DFT results

Experiment gives undoped ZnSe0.5Te0.5 (alloy, F-43m) a band gap of 2.3 eV. With SCAN, we obtain for the point defect Bi_Se in ordered ZnSe0.5Te0.5 [R3m, no. 160] (1 of 7 replaced) a computed width of the largest electronic gap close to EF of 0.918 eV and a computed energy gap between occupied and unoccupied states of 0.000 eV.
With r2SCANh, we obtain for ordered Hf0.5Zr0.5O2 [Pmn21, no. 31] a computed width of the largest electronic gap close to EF of 5.163 eV and a computed energy gap between occupied and unoccupied states of 5.163 eV.
With PBE+D3(BJ), we obtain for MgCdZn4O6 (magnesium cadmium zinc oxide) [Cm, no. 8] a computed width of the largest electronic gap close to EF of 0.693 eV and a computed energy gap between occupied and unoccupied states of 0.693 eV.
Calculations on ordered Ga0.5Al0.5Sb [Pmc21, no. 26] with PBEsol yield a computed width of the largest electronic gap close to EF of 0.448 eV and a computed energy gap between occupied and unoccupied states of 0.448 eV.
With rev-vdW-DF2, we obtain for the neutral point defect v_Te (next to 3 Sb) in ScGe2SbTe5 [P3m1, no. 156] (calculated in a cell of 36 atoms) a computed width of the largest electronic gap close to EF of 0.261 eV and a computed energy gap between occupied and unoccupied states of 0.000 eV.
With PBE, we obtain for Ga2InP2As [P3m1, no. 156] a computed width of the largest electronic gap close to EF of 0.668 eV and a computed energy gap between occupied and unoccupied states of 0.668 eV.
Calculations on Sc2InN3 (scandium indium nitride) [P-3m1, no. 164] with HSE03 yield a computed width of the largest electronic gap close to EF of 1.639 eV and a computed energy gap between occupied and unoccupied states of 1.639 eV.
Calculations on ordered Sc0.5Al0.5N [R-3m, no. 166] with HSE06 yield a computed width of the largest electronic gap close to EF of 1.556 eV and a computed energy gap between occupied and unoccupied states of 1.556 eV.
Experiment gives undoped ZrO2 (phase not stated) a band gap of 5.8 eV. With PBE0, we obtain for the point defect N_O in rutile-type zirconium oxide (1 of 16 replaced) (remark: doubtful) a computed width of the largest electronic gap close to EF of 3.361 eV.
In the lab, undoped HfSe2 (P-3m1) shows a band gap of 1.13 eV. Calculations on the point defect N_Se in hafnium diselenide [P-3m1, no. 164] (-1.5% biaxial strain in the (0001) plane, 1/18 doping) with PBE+D3(BJ) yield a computed width of the largest electronic gap close to EF of 0.414 eV and a computed energy gap between occupied and unoccupied states of 0.000 eV.
With LDA, we obtain for the point defect Si_Ge in GeC7 [P-43m, no. 215] (1 of 8 replaced) a computed width of the largest electronic gap close to EF of 2.400 eV and a computed energy gap between occupied and unoccupied states of 2.400 eV.
With HSE06, we obtain for the neutral point defect v_S (site 2 of 2) in a sheet of diarsenic trisulfide (calculated in a cell of 30 atoms) a computed width of the largest electronic gap close to EF of 2.782 eV and a computed energy gap between occupied and unoccupied states of 2.782 eV.
Calculations on the point defect S_Te (site 1 of 3) in Pb6SeTe5 [P2/m, no. 10] (1 of 10 replaced) with HSE06@PBE yield a computed width of the largest electronic gap close to EF of 0.714 eV and a computed energy gap between occupied and unoccupied states of 0.714 eV.
With HSE06, we obtain for a neutral bromine-on-arsenic antisite defect (site 2 of 2) in Cu₆As₂P₃Br₃ [R3, no. 146] (28 atoms/cell) a computed width of the largest electronic gap close to EF of 1.154 eV and a computed energy gap between occupied and unoccupied states of 0.130 eV.
With r2SCAN, we obtain for the neutral point defect Se_S (site 1 of 3) in ordered CdS0.75Se0.25 [P3m1, no. 156] (calculated in a cell of 32 atoms) a computed width of the largest electronic gap close to EF of 1.287 eV and a computed energy gap between occupied and unoccupied states of 1.287 eV.
Calculations on ordered Ge1.5Si1.5N4 [R3, no. 146] with mBJ yield a computed width of the largest electronic gap close to EF of 4.335 eV and a computed energy gap between occupied and unoccupied states of 4.335 eV.